## CH3C(O)NCH2 adsorbed on Cu(111)
rev-vdW-DF2 results
remark: this method missed its lab check
adsorption energy, with more negative values meaning stronger binding: -1.32 eV
energy of formation from CH4(g), NH3(g), H2O(g) and H2(g): 3.63 eV

## m-HfO2(-111)-supported Fe_6 cluster (bare support), lowest flat-lying form
r2SCAN+rVV10 results
remark: the flat form isn't level
shortest Fe-Fe distance in the cluster: 2.30 Å
closest contact with a surface O atom: 1.89 Å
overall charge state of the cluster from Bader charge analysis: 0.81 e
Hirshfeld-partitioned net spin moment on the supported cluster: 18.6 Bohr magnetons
cluster–support adhesion energy, E_adh (gas-phase cluster fixed in the adsorbed geometry as reference, positive for binding): 8.09 eV

## wurtzite ZnO in P63mc, N on O's site, charge 0, spin 1/2, about Cs symmetry, nucleus: O with 4 Zn at 1.96 to 1.98 Å, 3.27 Å from the atom with the most spin, mean of 2 alike
DD-PBE0 on HSE06 geometries results
remark: its structure isn't quite that of the measured centre
a_iso(¹⁷O): 1.15 MHz
axial component of the ¹⁷O hyperfine tensor, (A∥ − A_iso)/2: -1.18 MHz
¹⁷O quadrupole coupling constant: -0.28 MHz
N↑ − N↓ in the atom's Voronoi cell: 0.004 electrons

## amorphous oxide with a metal composition of In:Ga:Zn = 1:1:4, Zn atom (with a share of the trapped electrons; neighbours O at 1.91, 1.92, 1.97 and 2.17 Å; nearest metal Zn at 2.74 Å; 2.82 Å from the defect) at an O vacancy (charge 0; the missing O was bonded to 4 Zn; nearest metals Zn at 1.5 Å, Zn at 1.8 Å, Zn at 1.9 Å, Zn at 2.8 Å and Zn at 3.3 Å)
HSE06 ΔSCF on r2SCAN geometries results
remark: not checked against measurements; a learned potential made the glass
zinc 2p core-level binding energy minus its mean value in the film without defects: 0.15 eV

## SiOCH, modeled as methylated amorphous SiO2 with 2.8 Si-CH3 and 1.4 OH per nm², reaction O-[C4H12NSi]* + Hf(NMe2)4 → O-Hf(NMe2)3* + [C4H12NSi]NMe2 (Hf(NMe2)4 = tetrakis(dimethylamido)hafnium) at a full inhibitor layer of bis(dimethylamino)dimethylsilane (bound by SiMe2(NMe2)2 + H* → SiC4H12N* + C2H7N; 0.7 per nm²), 1.45 nm² cell, gas at 10 Pa
transition-state theory on r2SCAN+rVV10 results
remark: not checked against measurements; one patch of a glass that a learned potential made; the slab may have a lower form; with estimated vibrations
common logarithm of the net per-site reaction rate in s⁻¹ at 150 °C, competition from other reactions ignored: -21.4
common logarithm of the net per-site reaction rate in s⁻¹ at 250 °C, competition from other reactions ignored: -18.4
common logarithm of the net per-site reaction rate in s⁻¹ at 350 °C, competition from other reactions ignored: -16.3

## amorphous InGaZnO4 with a low mass density of 5.53 g cm⁻³, O atom (bonded to 3 In; 3.27 Å from the defect) at interstitial H (charge -1; as H on metal; nearest metals Zn at 1.6 Å, Ga at 2.0 Å, Zn at 3.0 Å, Zn at 3.1 Å and In at 3.2 Å)
r2SCAN meta-GGA results
remark: not checked against measurements; a learned potential made the glass; usually not the lowest form at this charge; without the cell's charged background, about 0.2 eV higher per unit of positive charge; with the core hole its sign may differ
O 1s binding energy shift in the initial-state approximation, relative to the O mean in the pristine film: -0.37 eV
initial-state O 1s core-level binding energy shift relative to the same atom in the defect-free structure: -0.12 eV

## TiN(001)/a-HfO2/TiN(001) stack with 5.2 extra O atoms per nm², O atom (bonded to 1 Al at 1.77 Å and 2 Hf at 2.12 to 2.16 Å; bonded to the added Al; 2.1 Å into the amorphous HfO2 from the electrode's outer plane) at Al on Ti's site (0.9 Å outside the electrode's outer plane) in a stack
LAK ΔSCF on r2SCAN geometries results
remark: atoms' shifts narrowly missed their lab check; one small model of the interface; the stack has a lower, rebuilt form; includes a wider rearrangement of the stack; atoms move off their sites; the oxide's binding energies are probably too high
O 1s core-level binding energy referenced to EF and calibrated against one experimental peak: 530.09 eV

## α-germanium, substitutional Se impurity, charge +1, 1 unpaired electron, no free-carrier scattering, 1e20 defects/cm³
HSE06 (partly with r2SCAN force constants) + T-matrix and Boltzmann transport results
remark: the same calculation in r2SCAN missed its lab check on dopants that give free carriers; leaves out scattering by the defect's spin or reorientation; from a small supercell, whose images affect the defect strongly
average phonon-defect scattering rate at 0.5 THz: 0.097 ns⁻¹
average phonon-defect scattering rate at 1 THz: 1.9 ns⁻¹
average phonon-defect scattering rate at 1.5 THz: 16 ns⁻¹
average phonon-defect scattering rate at 2 THz: 69 ns⁻¹
average phonon-defect scattering rate at 3 THz: 29 ns⁻¹
average phonon-defect scattering rate at 4 THz: 28 ns⁻¹